Computed values

- CH3 adsorbed on Ru(0001) precovered with 3.1 Me-amd per nm², 1.59 nm² cell, Me-amd: N,N'-dimethylacetamidinate: optB88-vdW//rev-vdW-DF2 (remark: the same calculation in rev-vdW-DF2 missed its lab check on clean surfaces; the clean surface's cell may differ in width) coverage-induced change in adsorption energy from the clean surface (positive if weaker) 0.61 eV
- Ir(EtCp)(chd) adsorbed on Ir(111) precovered with 3.7 NH per nm², 1.61 nm² cell, chd: 1,3-cyclohexadiene: optB88-vdW//rev-vdW-DF2 (remark: the same calculation in rev-vdW-DF2 missed its lab check on clean surfaces; the layer has a lower arrangement that the search missed; the search may have missed a lower arrangement of the layer) energy of adsorption (negative = exothermic) -1.14 eV
- bare Pd(111), ordered monolayer of the carboxylic acid C11H5F17O2 (R-COOH → RCOO* + ½ H2, R = 1H,1H,2H,2H-perfluorodecyl), 3.05 molecules per nm², 1 per cell: r2SCAN+rVV10 on rev-vdW-DF2 geometries (remark: this kind of calculation missed its lab check; r2SCAN+rVV10's magnetism here may be an artefact; such changes were mostly too negative) work function difference (coated minus uncoated) 0.67 eV
- (101) facet of SiO2 (α-cristobalite) terminated by OCH3 at an areal density of 4.9 nm⁻², band of the Si-O stretch of O bonded to C and Si (mixed with the O-C stretch of CH3 bonded to O; motion of the slab's own bonds; 8 modes per cell), 1.6 nm² surface cell: PBEsol (remark: not checked against measurements; less sure, as it couples to atoms that were held) IR band intensity per simulation cell (electric field along the surface normal) 190 km/mol
- o-ZrO2 (Pca2_1) anion-codoped with N (3.12% of the anion sites) and H (3.12% of the anion sites), stress: 0, cell: Zr32O60N2H2, polarization switching: homogeneous, path: via tetragonal: r2SCAN+rVV10 volume per cation site (TS) 33.93 Å3, calculated Eg (at the transition state) 4.05 eV
- Al(CH3)2Cl* → Al(CH3)Cl* + CH3* over CoAl(110) terminated by Al and Co, Cl precoverage 6.6 nm⁻², supercell area of 0.91 nm²: rev-vdW-DF2 (remark: this method missed its lab check on clean surfaces' barriers; the program warned about an electronic state; the layer rearranges into a higher form than its reference, and a lower one may exist; any barrier to entering the layer is left out) transition-state energy referenced to the vapour-phase reactant -0.02 eV
- RuCl4* dissociation to RuCl3* + Cl* over Al-precovered, Al-terminated RuAl(100) (14.9 adatoms/nm²), supercell area of 1.07 nm²: rev-vdW-DF2 (remark: the saddle has no imaginary mode on a rigid slab; the layer is metastable; the saddle is mainly another motion than the bond's breaking) Ru-Cl separation at the saddle point for the dissociating bond 2.42 angstrom, net charge on the adsorbate at the saddle point (Bader partitioning) -3.25 e, zero-point energy correction to the forward activation energy -0.01 eV
- In_Cd-doped wurtzite CdSe (P63mc, 2.78% of Cd sites, 4.9×10²⁰ cm⁻³), periodically repeated neutral impurities, r2SCAN+rVV10 lattice of the pure host: r2SCAN (remark: the same calculation in HSE06 missed its lab check) SOC-induced change in the optical effective mass (undoped host, rigid-band approximation, same electron concentration) 0.0 %
- Ga2O3 in the amorphous state, Ga atom (bonded to 6 O; 3.92 Å from the defect) at interstitial H (charge -1; as a hydroxyl; nearest metals Ga at 2.4 Å, Ga at 2.5 Å, Ga at 2.6 Å, Ga at 2.6 Å and Ga at 2.9 Å): r2SCAN (remark: not checked against measurements; a learned potential made the glass; metals trap two of the electrons; includes a lasting rearrangement of the glass; without the cell's charged background, about 0.2 eV higher per unit of positive charge; with the core hole its sign may differ) Ga 1s binding energy shift in the initial-state approximation, relative to the Ga mean in the pristine film -0.14 eV, ΔEB(Ga 1s, initial state) with respect to the same site in the defect-free cell -0.24 eV
- AlAs (aluminum arsenide), Al_{As}, N↑ − N↓ equivalent to 1 μB at q = -1 and 0 μB at q = -2: DD-r2SCAN + one-dimensional multiphonon theory with HSE06 coupling (remark: the carrier changes its orbital on the way; other routes probably dominate; depends on where the coupling is taken; such values missed their lab check badly, and real capture can be far faster) electron capture cross-section σn at 300 K via direct multiphonon emission, defect charge q = -1 before capture 2.8e-22 cm²
- Ge, (Sn_{Ge} + H_{i}) complex, at the measured lattice, charge 0, spin 1/2, about C3v symmetry, nucleus: Ge with 4 Ge at 2.45 Å, 4.11 Å from the atom with the most spin, mean of 3 alike: PBEsol on HSE06 geometries (remark: this charge is never the stable one; not a gapped ground state in this method; sensitive to the k-mesh; rough, as it's sensitive to the k-mesh; the isotropic part lacks core polarization) isotropic ⁷³Ge hyperfine constant -2.96 MHz, uniaxial part (A∥ − A_iso)/2 of the Ge-73 hyperfine tensor -0.24 MHz
- polar orthorhombic HfO2 (Pca21), (C_{O} + N_{O}) complex, C1-symmetric defect at the 4-fold O site, q = +1: r2SCAN C-N bond distance at the defect site 1.327 angstrom, total spin moment m_spin 0 μ_B
- the transition state of the gas-phase protolysis In(CH3O)2(CH3) + CH3OH → In(CH3O)3 + CH4, singlet path: ωB97X-D3(BJ) absolute frequency of the imaginary mode 1455 1/cm, sum of Hirshfeld charges on the atoms of the first reactant 0.07 e
- Si, (Se_{Si} + Cl_{i}) complex, charge 0, spin 1/2, about Cs symmetry, nucleus: Si with 1 Cl at 2.06 Å and 3 Si at 2.32 to 2.33 Å, 4.76 Å from the atom with the most spin: HSE06 (remark: probably depends on the cell's size; sensitive to the k-mesh; the isotropic part lacks core polarization) ²⁹Si a_iso -18.0 MHz, b(²⁹Si) (A∥ = a + 2b) -1.13 MHz
- single Mo adatom on 1 ML pseudomorphic Ru/W(110): PBEsol (remark: the clean slab's structure differs between functionals; the added element's arrangement is assumed) energy change for site exchange with a surface atom 0.342 eV
- HF/α-Al2O3(1-102) adsorption system (6.6 molecules nm⁻², initially clean surface), 1.22 nm² supercell: r2SCAN+rVV10 average Bader charge, before surface modification, on surface Al atoms that receive 1 added F 2.58 e, Q_Bader (mean, after modification) of surface Al bonded to 1 added F 2.61 e, mean d(Al–O) of intact back bonds, pre-modification, surface Al receiving 1 added F 1.869 angstrom, ⟨d(Al–O)⟩ of the intact back bonds after modification for surface Al bonded to 1 of the added F atoms 1.956 angstrom
- amorphous GaZnO_x (Ga/Zn = 5/1), 18 O atoms (those within 4 Å of the defect) at an O vacancy holding two H (charge 0; as two H on metals; the missing O was bonded to 3 Ga; nearest metals Ga at 1.8 Å, Ga at 2.1 Å, Ga at 2.2 Å, Ga at 3.1 Å and Zn at 3.4 Å): r2SCAN (remark: not checked against measurements; a learned potential made the glass) mean initial-state ΔEB(O 1s) relative to the same atoms with no defect 0.04 eV
- atomic O adsorbate on the Al-terminated NiAl (100) facet, least strongly bound atom of the O adlayer (4.5 nm⁻², 3 per cell), lowest-energy site, other adatoms remaining on the surface: rev-vdW-DF2 (remark: the layer reconstructs the surface, and other reconstructions may be lower) Δr_max of the host atoms (due to all O in the cell) 1.54 angstrom, substrate deformation energy per supercell caused by all its O atoms 1.61 eV
- amorphous InGaO_x (In/Ga = 3/1), In atom (bonded to 5 O; 2.92 Å from the defect) at an O vacancy holding two H (charge +2; as one H on metal and a hydroxyl; the missing O was bonded to 3 In and 1 Ga; nearest metals In at 2.1 Å, Ga at 2.2 Å, In at 2.2 Å, In at 2.5 Å and In at 3.4 Å): r2SCAN (remark: such values missed their lab check, which had only other elements; a learned potential made the glass) QCC C_Q for In-115 200 MHz, quadrupole asymmetry parameter η 0.78
- amorphous InGaO_x (In/Ga = 1/1), Ga atom (bonded to 4 O at 1.81 to 1.86 Å), non-defective cell, melt-quench realization 8: r2SCAN with semicore states (remark: such values missed their lab check; a learned potential made the glass) nuclear quadrupole coupling constant C_Q of ⁷¹Ga 17.4 MHz
- zinc-blende CSi, Ru_{C}, charge-neutral: HSE06 (partly with r2SCAN force constants) + T-matrix (remark: not checked against measurements; from a small supercell, whose images affect the defect strongly) lowest resonant phonon-scattering frequency, sharp or broad, from the scattering phase shifts 3.0 THz
- O vacancy with added 2 F near the interface of SiO2 on relaxed Si0.25Ge0.75(001), 0.0 Å into the a-SiO2 from interface 1: r2SCAN (remark: one site in one model; not checked against measurements) passivation reaction energy relative to F2 molecules, with the Fermi level at Si0.25Ge0.75 midgap (negative if exothermic) -8.39 eV, passivation reaction energy (negative if exothermic) from 2 HF, releasing H2 (Fermi level at mid-gap of Si0.25Ge0.75) -2.75 eV
- monoclinic ZrO2 (P21/c), Mn on Zr's site, charge -2, spin 5/2, about C1 symmetry, nucleus: O with 2 Zr at 1.98 to 2.01 Å and 1 Mn at 2.24 Å, 2.24 Å from the atom with the most spin: DD-PBE0 on HSE06 geometries a_iso(¹⁷O) -6.74 MHz, anisotropic part b of the ¹⁷O hyperfine interaction (A∥ = a_iso + 2b) -1.32 MHz, ¹⁷O quadrupolar coupling constant CQ 0.58 MHz, site spin magnetisation (Voronoi-cell integration) 0.043 electrons
- (101)-oriented TiO2/ZrO2 superlattice in the rutile structure, 3/1 cation-layer period, stress-free, P21/c symmetry, axes of the parent rutile cell: LDA (remark: not checked against measurements; the rutile cell can't hold a distortion that may lower it) lattice constant a 4.603 angstrom, b lattice parameter 4.627 angstrom, cell parameter along the c axis 3.001 angstrom, formula-unit volume 31.96 Å3, largest absolute difference between a cell angle and 90° 0.2 degrees